DFT results

Sr2HfS4 in No. 55; r2SCAN+rVV10 (remark: without LO-TO splitting); highest phonon wavenumber at q = 0 (without LO–TO splitting) 340 cm-1
CaGa2Te4 in No. 97; r2SCAN+rVV10 (remark: without LO-TO splitting); highest phonon wavenumber at q = 0 (without LO–TO splitting) 238 cm-1
CsGdZnSe3 in No. 63; r2SCAN+rVV10 (remark: without LO-TO splitting); highest phonon wavenumber at q = 0 (without LO–TO splitting) 233 cm-1
MgZr4O9 in No. 12; r2SCAN meta-GGA (remark: without LO-TO splitting); highest phonon wavenumber at q = 0 (without LO–TO splitting) 764 cm-1
Tl2WO4 in No. 164; r2SCAN meta-GGA (remark: has imaginary modes; without LO-TO splitting); highest phonon wavenumber at q = 0 (without LO–TO splitting) 944 cm-1
BaBAsO5 in P3121; r2SCAN meta-GGA (remark: without LO-TO splitting); highest phonon wavenumber at q = 0 (without LO–TO splitting) 1119 cm-1
Er2Cu(SO4)2(TeO3)2 in No. 2; r2SCAN meta-GGA (remark: without LO-TO splitting); highest phonon wavenumber at q = 0 (without LO–TO splitting) 1187 cm-1
Mg2Mn2Ta2O9 in P-3c1; r2SCAN+U (remark: without LO-TO splitting); highest phonon wavenumber at q = 0 (without LO–TO splitting) 800 cm-1
AgCuSc2O4 in No. 187; r2SCAN meta-GGA (remark: without LO-TO splitting); highest phonon wavenumber at q = 0 (without LO–TO splitting) 723 cm-1
Mn3Al2Si3 in No. 2; r2SCAN meta-GGA (remark: without LO-TO splitting); highest phonon wavenumber at q = 0 (without LO–TO splitting) 497 cm-1
Rb2V4O9 in No. 84; r2SCAN+U (remark: without LO-TO splitting); highest phonon wavenumber at q = 0 (without LO–TO splitting) 1026 cm-1
NaNbO2F2 in No. 14; r2SCAN meta-GGA (remark: without LO-TO splitting); highest phonon wavenumber at q = 0 (without LO–TO splitting) 938 cm-1
Na3Cd2SbO6 in C2/m; r2SCAN meta-GGA (remark: without LO-TO splitting); highest phonon wavenumber at q = 0 (without LO–TO splitting) 583 cm-1
K6CdO4 in No. 186; r2SCAN meta-GGA (remark: without LO-TO splitting); highest phonon wavenumber at q = 0 (without LO–TO splitting) 446 cm-1
K2NiF6 in No. 225; r2SCAN+U (remark: without LO-TO splitting); highest phonon wavenumber at q = 0 (without LO–TO splitting) 656 cm-1; vs observed: highest zone-centre phonon 658 cm⁻¹ (nu3 Ni-F stretch)
Ca2CrVO6 in No. 14; r2SCAN+U (remark: without LO-TO splitting); highest phonon wavenumber at q = 0 (without LO–TO splitting) 777 cm-1
Ho2O2Se in P-3m1; r2SCAN meta-GGA (remark: without LO-TO splitting); highest phonon wavenumber at q = 0 (without LO–TO splitting) 477 cm-1
HfRuGe in No. 189; r2SCAN meta-GGA (remark: has imaginary modes; without LO-TO splitting); highest phonon wavenumber at q = 0 (without LO–TO splitting) 286 cm-1
Dy2CuB8O16 in P21/c; r2SCAN meta-GGA (remark: without LO-TO splitting); highest phonon wavenumber at q = 0 (without LO–TO splitting) 1544 cm-1
C6H4CdN4S2 in No. 11; r2SCAN+rVV10 (remark: without LO-TO splitting); highest phonon wavenumber at q = 0 (without LO–TO splitting) 3192 cm-1
Sr2Ag2RuO6 in No. 12; r2SCAN meta-GGA (remark: has imaginary modes; without LO-TO splitting); highest phonon wavenumber at q = 0 (without LO–TO splitting) 641 cm-1
Ba2DyBiO6 in No. 225; r2SCAN meta-GGA (remark: has imaginary modes; without LO-TO splitting); highest phonon wavenumber at q = 0 (without LO–TO splitting) 722 cm-1
CsKNi(CN)4 in No. 15; r2SCAN meta-GGA (remark: without LO-TO splitting); highest phonon wavenumber at q = 0 (without LO–TO splitting) 2194 cm-1
SnSeS in No. 12; r2SCAN+rVV10 (remark: without LO-TO splitting); highest phonon wavenumber at q = 0 (without LO–TO splitting) 314 cm-1